Simulation summary

aqueous [Ni(C2H3N3)2(H2O)4]²⁺ ion, octahedral, triplet, ligand bound by 2 ring N, protonated at ring N ×2; ligand, in any protonation state: 1,2,4-triazole | B3LYP-D4/C-PCM with 12 explicit outer waters | average distance from nickel to the nitrogen donor in the ligand's ring: 2.065 angstrom | average Ni–OH₂ bond length: 2.126 angstrom | number of hydrogen bonds donated to outer-sphere water molecules: 9 | number of solute–outer water hydrogen bonds with the solute as acceptor: 3